Calculated properties

| Formula | Space group | Functional | Remark | E$_{f}$ [eV per atom] |
|---|---|---|---|---|
| Ga3AlN2P2 | Cmm2 | LDA | doubtful: it includes the strain energy of another functional's geometry | -0.49 |